First-principles data

- 4H-SiC, beryllium–phosphorus defect pair (BeSi–PSi), 4H polytype, charge 0, spin 1/2, on the hexagonal site of Si and the quasi-cubic site of Si, about C1 symmetry, nucleus: C with 3 Si at 1.86 Å, with the most spin: HSE06 ¹³C hyperfine tensor eigenvalue with the smallest absolute value 18.2 MHz, ¹³C hyperfine principal value A_2 (intermediate in magnitude) 18.3 MHz, ¹³C hyperfine tensor eigenvalue with the largest absolute value 174 MHz, core-polarization contribution to the ¹³C isotropic hyperfine coupling constant -59.5 MHz
- In2O3 (Ia-3) with Se on 6.25% of the In sites (1.9×10²¹ cm⁻³), periodic array of neutral dopants, site beside 6 O, at the undoped r2SCAN lattice, site symmetry 1: r²SCAN (remark: the same calculation in HSE06 missed its lab check; another form is close in energy, and other methods may prefer it) spin-orbit-induced relative change in m*_opt of the undoped host at equivalent rigid-band electron doping 0.0 %